Calculated properties

DFT (r2SCAN) run on Al4CrHf in #51 finished: volume per atom = 16.5 Å^3/atom
WC run on V3Ru4Zn in R-3m, (11-20) surface, 6.3 Å film finished: work function = 4.53 eV
BLYP run on MnCo in #221 finished: density of states N(E) averaged over approximately E_F ± 0.4 eV = 0.853 states/eV per atom, near-E_F spin polarization = 74.18 %, largest local magnetic moment (spin contribution) = 2.858 μB
DFT (PBEsol) run on Al25Te2P27 in Cm, close pair finished: calculated maximum gap around the Fermi energy = 0.322 eV, calculated electronic gap between occupied and empty levels = 0.322 eV
r2SCAN+rVV10 run on Fe3Ge in #221 (remark: doubtful) finished: near-E_F spin polarization = 2.82 %
TM run on reidite (zirconium silicate) in #88 finished: calculated maximum gap around the Fermi energy = 4.248 eV, calculated electronic gap between occupied and empty levels = 4.248 eV [expt.: ZrSiO4 (amorphous): band gap = 6.0 eV]
HISS run on ZnPd4Sc2Y(11-20) slab in #166, 9.1 Å thick finished: calculated bandgap = 0.00 eV
LAK run on V4Bi2GaAlO16 in #1 (remark: doubtful: it includes the strain energy of another functional's geometry) finished: E_form = -2.38 eV/atom
hybrid DFT (HSE06) run on Nb10Ge7 in #162, neutral Ge vacancy (6-fold site), Ge-rich limit, 34-atom supercell (remark: doubtful: it includes the strain energy of another functional's geometry) finished: formation enthalpy = 1.74 eV
DFT-LDA run on BaPdGeSi2 in I4mm, (100) surface, 8.8 Å film (remark: doubtful: it includes the strain energy of another functional's geometry) finished: γ_surf = 0.99 J/m2
hybrid DFT (HSE06) run on AlZn5Cu6 in #12, Pd atom occupying a Cu lattice site (next to 1 Al and 7 Zn), site fraction 1/18 finished: density of states N(E) averaged over approximately E_F ± 0.4 eV = 0.194 states/eV per atom
MS-PBEl run on TaHf2S5Te in #8, 2D sheet, thickness 1 layer (remark: doubtful: it includes the strain energy of another functional's geometry) finished: E_form = -1.23 eV/atom
DFT (PBEsol) run on NbTaTi2C3(11-20) slab in #160, 7.7 Å thick finished: work function = 3.55 eV
DFT (r2SCAN) run on zinc-blende beryllium sulfide, Ru atom occupying a Be lattice site, site fraction 1/27 finished: calculated maximum gap around the Fermi energy = 0.748 eV, calculated electronic gap between occupied and empty levels = 0.000 eV [expt.: undoped BeS (F-43m): band gap = 5.5 eV]
DFT (r2SCAN) run on AlIn2N2As in #156, neutral H interstitial defect, supercell of 24 atoms finished: density of states N(E) averaged over approximately E_F ± 0.4 eV = 0.084 states/eV per atom
DFT (PBEsol) run on NiPt2Fe in #123 finished: density of states N(E) averaged over approximately E_F ± 0.4 eV = 0.916 states/eV per atom, near-E_F spin polarization = -54.02 %, largest local magnetic moment (spin contribution) = 3.186 μB
MGGAC run on Al7Ag2(11-20) slab in #162, 5.1 Å thick (remark: doubtful) finished: density of states N(E) averaged over approximately E_F ± 0.2 eV = 0.250 states/eV per atom
DFT (r2SCAN) run on Al3PAsSb in #1, Zn atom occupying an Al lattice site (site 6 of 6), site fraction 1/24 finished: a = 4.042 Å, unit-cell parameter b = 7.119 Å, length of lattice vector c = 10.83 Å, average nearest-neighbor distance at the 4-coordinate dopant site = 2.519 Å, volumetric strain based on volume per atom = -0.395 %
DFT (PBEsol) run on Ga2Y4N, thin (001)-oriented layer, thickness ≈ 15 Å, indices referred to the ordered cell, In substituted for the outermost Y finished: average nearest-neighbor distance = 2.537 Å, thickness d from the bottommost to the topmost atom = 12.09 Å, distance from a substituted site to the nearest host atom in the film = 2.614 Å
hybrid DFT (HSE06) run on Sc5Sn2Sb in I4/mcm, neutral H interstitial, 32-atom cell finished: density of states N(E) averaged over approximately E_F ± 0.4 eV = 0.812 states/eV per atom
HSE03 run on CaYRh2 in P4/mmm finished: density of states N(E) averaged over approximately E_F ± 0.2 eV = 0.349 states/eV per atom, ⟨v_F⟩ = 7.138 10⁵ m/s
DFT (r2SCAN) run on CrHfP(10-10) slab in #189, 22.7 Å thick finished: density of states N(E) averaged over approximately E_F ± 0.2 eV = 0.455 states/eV per atom, near-E_F spin polarization = -50.94 %, largest local magnetic moment (spin contribution) = 2.844 μB
hybrid DFT (HSE06) run on AgCo(11-20) slab in #156, 4.0 Å thick (remark: doubtful: the cells may be in different spin or electronic states, so their differences needn't come from the stated change) finished: net magnetic moment μ = 1.06 Bohr magnetons per atom
hybrid DFT (HSE06) run on Ta3Al2C in P4132, F substituting for C, 1 in 4 (remark: doubtful: it includes the strain energy of another functional's geometry) finished: substitution energy = 0.95 eV
DFT (PBEsol) run on ordered Mg0.5Zn0.5O in #187 finished: ε_∞ (isotropic average) = 3.925, long-wavelength index of refraction (isotropic average) = 1.981
DFT (r2SCAN) run on TlRbS in #160, neutral H interstitial defect, supercell of 36 atoms finished: total spin moment per cell = 1 μB, largest local magnetic moment (spin contribution) = 0.125 μB
DFT (r2SCAN) run on CoSr3C3P3 in #176 (remark: doubtful) finished: hole effective mass (harmonic mean over directions) = 1.018 m0
DFT (PBEsol) run on SnPb6S7 in #148 finished: single-crystal elastic constant C33 = 85.96 GPa, single-crystal elastic constant C44 = 51.11 GPa, ν_H = 0.269
hybrid DFT (HSE06) run on Pt5Pu in #216, Pd atom occupying a Pt lattice site (6-fold site), site fraction 1/20 (remark: not the ground state; doubtful: it includes the strain energy of another functional's geometry) finished: substitution energy = -1.96 eV
HSE12 run on PdPt(11-20) slab in #187, 12.2 Å thick (remark: doubtful) finished: density of states N(E) averaged over approximately E_F ± 0.2 eV = 0.797 states/eV per atom
DFT (PBEsol) run on Y2PdGa in P4/mmm, Al substituting for Ga, 1 in 8 finished: substitution energy = 0.44 eV
DFT (r2SCAN) run on Pd3Ag4 in Immm, (010) surface, 7.9 Å film finished: density of states N(E) averaged over approximately E_F ± 0.2 eV = 0.382 states/eV per atom